{"formula": "InAl3P4", "sg": "Amm2", "xc": "r2SCAN", "longest center-to-vertex distance in the In coordination polyhedron [angstrom]": 2.518}
{"formula": "InAl₂P₃ (indium aluminum phosphide)", "sg": "Imm2, No. 44", "case": "biaxial ε∥ = +2.4%, (001) plane", "xc": "PBEsol", "longest center-to-vertex distance in the In coordination polyhedron [angstrom]": 2.564, "strain along the (001) plane normal [%]": -2.623}
{"formula": "AsGaIn₃P₃", "sg": "Cm, No. 8", "case": "biaxial ε∥ = -2.4%, (001) plane", "xc": "HSE06", "longest center-to-vertex distance in the In coordination polyhedron [angstrom]": 2.595, "strain along the (001) plane normal [%]": 2.020}
{"formula": "InGa5Te3Se3", "sg": "Cm", "case": "+2% uniaxial strain along [010]", "xc": "r²SCAN+D3(BJ)", "longest center-to-vertex distance in the In coordination polyhedron [angstrom]": 2.825, "mean ε_trans [%]": -0.598}